monoclinic Ba2PrPaS6 [P21/c, No. 14] by DFT-HSE06 (remark: 4f levels left out) -> computed bandgap energy 3.16 eV
monoclinic TlTaOBr2Cl2 [C2, No. 5] by r²SCAN+rVV10 -> in-plane m_e* 0.65 mₑ, density of states effective mass for electrons 2.8 mₑ, effective density of states in the conduction band at 300 K 1.2e+20 cm^-3, energy separation to the next conduction band 2.20 eV, effective hole mass 0.65 mₑ, in-plane hole effective mass m*_h,∥ 0.58 mₑ